Computed values

Formula & Symmetry & Theory & Result \\
\hline
LaCeGeCl2 & P3m1 & r²SCAN+rVV10 & E_form -1.96 eV per atom \\
B2FO4Sb & #145 & DFT-r2SCAN & energy spacing of the two uppermost valence bands 0.07 eV \\
Bi3Sn4 & #166 & r²SCAN+rVV10 & interband contribution to ε_2 at 3 eV 2.0; interband contribution to ε_2 at 5 eV 0.89 \\
V4Zn5 & #139 & DFT-r2SCAN & bulk resistivity times mean free path along the axis where the product is largest 23.5 ×10⁻¹⁶ Ω m² \\
Cs2NiO12Pu3 & #2 & r²SCAN+U & cell volume per atom 17.2 Å³/atom \\
NdNi2P2 & #139 & DFT-r2SCAN & interband contribution to ε_2 at 0.5 eV 19; interband contribution to ε_2 at 0.75 eV 30; interband contribution to ε_2 at 1 eV 33; interband contribution to ε_2 at 1.25 eV 25; interband contribution to ε_2 at 1.5 eV 19; interband contribution to ε_2 at 2 eV 15 \\
Sc4ZnGa3 & R-3m & DFT-r2SCAN & principal component of the electric field gradient at the zinc site 0.05 ×10²¹ V/m²; EFG asymmetry parameter η at the Zn site 0.00; absolute value of the nuclear quadrupole coupling constant of zinc 0.146 MHz; max. NQR freq. (Zn) 0.044 MHz \\
Br8GeK3Tl3 & #166 & r²SCAN+rVV10 & calculated smallest direct gap 3.30 eV; calculated electronic band gap E_g with SOC included 3.14 eV \\
La2O11Te4 & #15 & DFT-r2SCAN & K/μ 1.57; longitudinal wave speed c_L 3.93 km/s; S-wave velocity V_S 2.31 km/s; average elastic wave velocity v_m 2.56 km/s; characteristic Debye temperature Θ 302 K; minimal lattice thermal conductivity (k_min) 0.75 W/mK \\
ordered AgGaTe0.5Se1.5 & #5 & GW (G0W0@r²SCAN) & quasi-particle pole strength at the valence band top 0.76; renormalisation factor Z at the conduction-band minimum 0.79 \\
As2Cs2Se9Sn & #4 & r²SCAN+rVV10 shifted to the HSE06 gap & long-wavelength index of refraction 2.60; ion-clamped dielectric constant 6.73; optical constant n at 589 nm 2.97; Δn (long-wavelength limit) 0.324; Δn at 589 nm 0.439; direct absorption onset at α = 1 μm⁻¹ 1.75 eV \\
Cl6CsIn2Y & #146 & r²SCAN+rVV10 & NN Y–Cl separation 2.62 angstrom; NN In–Cl separation 2.96 angstrom; NN Cs–Cl separation 3.30 angstrom \\